Computed values

We ran PBEsol on a (11-20) film of Na2HCl (about 7 Å thick ({110} on the underlying cubic axes), with Br for the outermost Cl) and found that its thickness t measured between outermost atomic centres is 6.611 Å and its shortest interatomic distance between a substituted site and the remainder of the film is 2.922 Å.
When a silicon atom occupying a phosphorus lattice site in a sheet of Fe₂PCl (25% Si doping) is calculated with PBEsol, the thickness t measured between outermost atomic centres is 3.216 Å, the doped-site bond distance d_avg, averaged over the 4 nearest neighbours is 2.303 Å and the per-atom area change ΔA/A0 is 0.367 %.
When a niobium atom occupying a tantalum lattice site in a sheet of tantalum disulfide (25% Nb doping) is calculated with PBEsol, the thickness t measured between outermost atomic centres is 3.075 Å, the doped-site bond distance d_avg, averaged over the 6 nearest neighbours is 2.467 Å and the per-atom area change ΔA/A0 is -0.082 %.
When a thin (001)-oriented layer of nickel hydride (thickness of about 7 Å, with substitution of the outermost Ni by Co) is calculated with PBE, the thickness t measured between outermost atomic centres is 6.191 Å and the shortest interatomic distance between a substituted site and the remainder of the film is 1.795 Å.
When a bromine atom occupying a selenium lattice site in a sheet of NbSSe (14.3% Br doping) is calculated with PBEsol, the thickness t measured between outermost atomic centres is 3.276 Å, the doped-site bond distance d_avg, averaged over the 3 nearest neighbours is 2.674 Å and the per-atom area change ΔA/A0 is -0.091 %.
We ran PBEsol on an arsenic atom occupying a sulfur lattice site in a sheet of GaSBr (25% As doping) and found that its thickness t measured between outermost atomic centres is 5.951 Å, its doped-site bond distance d_avg, averaged over the 4 nearest neighbours is 2.530 Å and its per-atom area change ΔA/A0 is -1.554 %.
We ran LDA on a neutral selenium monovacancy (site 2 of 6) in a sheet of Bi₃SbSe₆ (periodic cell with 20 atoms) and found that its thickness t measured between outermost atomic centres is 6.852 Å, its mean radial shift ⟨Δr⟩ of the defect's first neighbours (negative if inward) is -0.055 Å and its maximum host-atom displacement is 0.158 Å.
We ran PBE on a neutral oxygen monovacancy in a sheet of lithium hydroxide (periodic cell with 24 atoms) and found that its thickness t measured between outermost atomic centres is 3.629 Å, its mean radial shift ⟨Δr⟩ of the defect's first neighbours (negative if inward) is -1.063 Å and its maximum host-atom displacement is 1.063 Å.
When a neutral cadmium monovacancy in a sheet of cadmium chloride (periodic cell with 36 atoms) is calculated with PBEsol, the thickness t measured between outermost atomic centres is 2.957 Å, the mean radial shift ⟨Δr⟩ of the defect's first neighbours (negative if inward) is 0.142 Å and the maximum host-atom displacement is 0.147 Å.
When Sb substituting for S in a sheet of InS (12.5% Sb) is calculated with PBE, the thickness t measured between outermost atomic centres is 5.602 Å, the doped-site bond distance d_avg, averaged over the 3 nearest neighbours is 2.795 Å and the per-atom area change ΔA/A0 is 4.301 %.
When an arsenic atom occupying a selenium lattice site (next to 2 Nb and 1 W) in a sheet of NbWS₂Se₂ (biaxial strain ε∥ = +1.6%, As doping level 8.33%) is calculated with PBE, the thickness t measured between outermost atomic centres is 3.443 Å, the doped-site bond distance d_avg, averaged over the 3 nearest neighbours is 2.632 Å and the per-atom area change ΔA/A0 is 0.000 %.
When a neutral bromine monovacancy in a sheet of hafnium nitride bromide (periodic cell with 24 atoms) is calculated with PBEsol, the thickness t measured between outermost atomic centres is 5.831 Å, the mean radial shift ⟨Δr⟩ of the defect's first neighbours (negative if inward) is 0.061 Å and the maximum host-atom displacement is 0.117 Å.
When a neutral sulfur monovacancy in a sheet of hafnium disulfide (periodic cell with 36 atoms) is calculated with PBEsol, the thickness t measured between outermost atomic centres is 3.120 Å, the mean radial shift ⟨Δr⟩ of the defect's first neighbours (negative if inward) is 0.381 Å and the maximum host-atom displacement is 0.381 Å.
We ran PBE on Cl substituting for Te in a sheet of HfSeTe (25% Cl) and found that its thickness t measured between outermost atomic centres is 3.437 Å, its doped-site bond distance d_avg, averaged over the 3 nearest neighbours is 2.672 Å and its per-atom area change ΔA/A0 is -3.108 %.
We ran PBE on a neutral selenium monovacancy in a sheet of ordered GaSe₀.₅S₀.₅ (periodic cell with 48 atoms) and found that its thickness t measured between outermost atomic centres is 3.756 Å, its mean radial shift ⟨Δr⟩ of the defect's first neighbours (negative if inward) is -0.083 Å and its maximum host-atom displacement is 0.554 Å.
We ran PBEsol on a neutral Mn vacancy in a sheet of H2MnO2 (35-atom cell) (remark: not the ground state) and found that its thickness t measured between outermost atomic centres is 4.162 Å, its mean radial shift ⟨Δr⟩ of the defect's first neighbours (negative if inward) is 0.134 Å and its maximum host-atom displacement is 1.258 Å.
We ran PBE on a neutral titanium monovacancy in a sheet of SnMgTiTe₄ (periodic cell with 28 atoms) and found that its thickness t measured between outermost atomic centres is 11.01 Å, its mean radial shift ⟨Δr⟩ of the defect's first neighbours (negative if inward) is 0.007 Å and its maximum host-atom displacement is 0.474 Å.
When As substituting for S in a sheet of ZrS2 (under +1% of biaxial strain in its plane, 7.14% As) is calculated with PBE, the thickness t measured between outermost atomic centres is 3.106 Å, the doped-site bond distance d_avg, averaged over the 3 nearest neighbours is 2.720 Å and the per-atom area change ΔA/A0 is 0.000 %.
We ran PBEsol on a neutral sulfur monovacancy (next to 1 Mo and 2 Ta) in a sheet of TaWMoS₆ (periodic cell with 27 atoms) and found that its thickness t measured between outermost atomic centres is 3.197 Å, its mean radial shift ⟨Δr⟩ of the defect's first neighbours (negative if inward) is -0.017 Å and its maximum host-atom displacement is 0.083 Å.
We ran LDA on a neutral niobium monovacancy in a sheet of NbWS₄ (periodic cell with 36 atoms) and found that its thickness t measured between outermost atomic centres is 3.118 Å, its mean radial shift ⟨Δr⟩ of the defect's first neighbours (negative if inward) is -0.071 Å and its maximum host-atom displacement is 0.130 Å.
When a nitrogen atom occupying a carbon lattice site in a sheet of Nb₂CS₂ (14.3% N doping) is calculated with PBEsol, the thickness t measured between outermost atomic centres is 5.639 Å, the doped-site bond distance d_avg, averaged over the 6 nearest neighbours is 2.234 Å and the per-atom area change ΔA/A0 is 0.251 %.
We ran PBE on a neutral Te vacancy (site 1 of 6) in a sheet of Bi3SbTe6 (20-atom cell) and found that its thickness t measured between outermost atomic centres is 7.531 Å, its mean radial shift ⟨Δr⟩ of the defect's first neighbours (negative if inward) is -0.061 Å and its maximum host-atom displacement is 0.223 Å.
When a neutral chlorine monovacancy (next to 1 Cd and 2 Mg) in a sheet of ordered Mg₀.₅Cd₀.₅Cl₂ (periodic cell with 24 atoms) is calculated with PBEsol, the thickness t measured between outermost atomic centres is 3.064 Å, the mean radial shift ⟨Δr⟩ of the defect's first neighbours (negative if inward) is 0.003 Å and the maximum host-atom displacement is 0.507 Å.
We ran PBE on a neutral tungsten monovacancy in a sheet of tungsten disulfide (periodic cell with 36 atoms) and found that its thickness t measured between outermost atomic centres is 3.156 Å, its mean radial shift ⟨Δr⟩ of the defect's first neighbours (negative if inward) is 0.063 Å and its maximum host-atom displacement is 0.078 Å.
When a vanadium atom occupying a hafnium lattice site in a sheet of HfSTe (biaxial strain ε∥ = +2%, V doping level 8.33%) is calculated with PBE, the thickness t measured between outermost atomic centres is 3.142 Å, the doped-site bond distance d_avg, averaged over the 3 nearest neighbours is 2.546 Å and the per-atom area change ΔA/A0 is 0.000 %.
When an iron atom occupying a molybdenum lattice site in a sheet of TaMoS₄ (25% Fe doping) is calculated with PBEsol (remark: doubtful), the thickness t measured between outermost atomic centres is 3.141 Å, the doped-site bond distance d_avg, averaged over the 6 nearest neighbours is 2.292 Å and the per-atom area change ΔA/A0 is -1.607 %.
We ran PBEsol on a thin (111)-oriented layer of lanthanum dihydride (thickness of about 10 Å, with substitution of the outermost H by Br) and found that its thickness t measured between outermost atomic centres is 10.20 Å and its shortest interatomic distance between a substituted site and the remainder of the film is 3.002 Å.
We ran PBE on a neutral germanium monovacancy in a sheet of ordered Sn₀.₅Ge₀.₅Se₂ (periodic cell with 36 atoms) and found that its thickness t measured between outermost atomic centres is 3.418 Å, its mean radial shift ⟨Δr⟩ of the defect's first neighbours (negative if inward) is -0.288 Å and its maximum host-atom displacement is 2.305 Å.
We ran PBEsol on a neutral tungsten-on-molybdenum antisite in a sheet of WMo₂S₆ (periodic cell with 36 atoms) and found that its thickness t measured between outermost atomic centres is 3.129 Å, its mean radial shift ⟨Δr⟩ of the defect's first neighbours (negative if inward) is 0.002 Å and its maximum host-atom displacement is 0.005 Å.
We ran PBEsol on a neutral sulfur-on-tantalum antisite in a sheet of ZrTaS₄ (periodic cell with 36 atoms) and found that its thickness t measured between outermost atomic centres is 3.060 Å, its mean radial shift ⟨Δr⟩ of the defect's first neighbours (negative if inward) is -0.130 Å and its maximum host-atom displacement is 0.161 Å.
When a neutral cadmium monovacancy in a sheet of cadmium bromide (periodic cell with 36 atoms) is calculated with PBE, the thickness t measured between outermost atomic centres is 3.233 Å, the mean radial shift ⟨Δr⟩ of the defect's first neighbours (negative if inward) is 0.124 Å and the maximum host-atom displacement is 0.126 Å.
When a neutral selenium-on-tellurium antisite in a sheet of ordered GaTe₀.₅Se₀.₅ (periodic cell with 36 atoms) is calculated with PBE, the thickness t measured between outermost atomic centres is 4.981 Å, the mean radial shift ⟨Δr⟩ of the defect's first neighbours (negative if inward) is -0.051 Å and the maximum host-atom displacement is 0.070 Å.